Simulation summary

1. gaseous HfEt(NMe2)2⁺, singlet, rearranged, cation of: bis(dimethylamido)(ethyl)hafnium: ωB97X-D3(BJ) minimum Hf-C distance 2.181 Å, minimum Hf-N distance 1.983 Å
2. O-site vacancy in amorphous quaternary In–Ga–Zn–O, In:Ga:Zn = 5:1:3, mean across samples: HSE06 (relaxed in HSE06) + transition-state theory with r2SCAN prefactors (remark: a learned potential made the glass; not checked against measurements) diffusion activation energy of the defect (charge state +2, 100–400 °C) 1.40 eV
3. bare Ge(100) with tilted surface dimers in a p(2×2) arrangement, etch step (*Ge)2(*GeCl)GeCl → (*Ge)2GeCl2 + *Ge (Cl moving from its neighbour; once the site has reacted with 1 Cl2), periodic surface cell, 1.28 nm² in area: HSE06-D3(BJ)//r2SCAN+rVV10 (remark: not checked against measurements; other bonds change too; the product isn't quite the equation's) reaction energy 0.31 eV
4. the Σ3 (552)/(112)[1-10] asymmetric tilt grain boundary in CsCl-type RhAl: r²SCAN (remark: not checked against measurements) work of separation (W_sep) 3.16 J/m^2
5. dysprosium-doped ZrO2 in the polar Pca2_1 phase, Dy on 6.25% of cation sites with compensating V_O on 1.56% of O sites, σ = 0, single SQS configuration, Zr30Dy2O63: LDA (remark: not checked against measurements) direction-averaged optical permittivity 5.41
6. Ru(0001) (clean surface), reaction Ru(tmm)(CO)3 → C7H5O3Ru* + H* (by C-H scission; Ru(tmm)(CO)3 = tricarbonyl(trimethylenemethane)ruthenium) at a full inhibitor layer of 1,2,4-triazole (bound by triazole → C2H3N3*; 3.8 per nm²), less one molecule per cell,, 1.57 nm² of surface per supercell: optB88-vdW//r2SCAN+rVV10 (remark: not checked against measurements; the inhibitors move aside, over an unknown barrier; the top may be a constrained point on the way into the layer) energy of the transition state with respect to the separated reactants -0.65 eV, ΔE_TS = E_TS(with inhibitor) − E_TS(without inhibitor), best site on each surface 2.08 eV
7. HfSiO4 (I41/amd), interstitial Cl, with the pure elements as reservoirs: r2SCAN with HSE06 band edges (remark: a lower state may be missing; not checked against measurements) defect formation enthalpy with the Fermi energy at midgap 5.33 eV, defect charge state q (E_F at midgap) -1 e
8. elementary reaction *Al(Me-amd)(CH3)2 → *Al(Me-amd)(CH3) + *CH3 on CoAl(110) (Al/Co termination), Me-amd: N,N'-dimethylacetamidinate: r2SCAN+rVV10//rev-vdW-DF2 (remark: the same calculation in rev-vdW-DF2 missed its lab check; the slab's lower magnetic state isn't used) E_a,app (from the gas-phase reactant) -1.95 eV
9. gas-phase reaction e + BiBr3 → BiBr2 + Br⁺ + 2e: PBE0-D3(BJ)//ωB97X-D3(BJ) (remark: not checked against measurements) 0 K thermochemical limit for the reaction 14.34 eV
10. heavily doped Ge (Fd-3m) with Bi substituting for 1.56% of the host atoms (6.8×10²⁰ cm⁻³), periodic dopants in charge state q = 0, undoped lattice parameters from r2SCAN, w/o SOC, CB edge taken as E_c(L): LAK on r2SCAN geometries (remark: not checked against measurements) energy shift of the top of the valence band on doping, with the cores of the host atoms lined up -0.032 eV, spectral weight retained by the valence band edge 99 %, Bi-projected weight of the valence-band edge 2.3 %, ΔE_C on doping (host-core aligned) -0.082 eV, Bloch spectral weight of the CB edge 95 %, CBM weight on Bi 2.8 %
11. [In(NH3)6]3+ cation in aqueous media, octahedrally coordinated, singlet spin state: B3LYP-D4/C-PCM with 12 explicit outer waters mean In–N(ammine) distance 2.285 Å, number of hydrogen bonds donated to outer-sphere water molecules 7, number of hydrogen bonds donated to the solute by outer-shell water molecules 0.00
12. chromium-doped Hf0.5Zr0.5O2 in the polar Pca2_1 phase, Cr on 18.8% of cation sites with compensating V_O on 4.69% of O sites, σ = 0, single SQS configuration, Hf13Zr13Cr6O61: r2SCAN+rVV10 effective coordination number of O 3.3, mean bond length at O sites 2.099 Å